Fe(Si) in α-quartz SiO2 (space group P3221) (1 out of 9) was studied in DFT-r2SCAN, where its lattice constant a equals 4.930 Å, its cell parameter along the c axis equals 5.490 Å, its mean dopant–neighbour distance over the 4 closest atoms equals 1.760 Å and its per-atom volume change ΔV/V0 equals 2.551 %.

The (010) surface plane of CuBSSe (space group Cc) (10.8 Å slab) was studied in BEEF-vdW (remark: doubtful: it includes the strain energy of another functional's geometry), where its surface energy per unit area equals 0.3 J/m^2.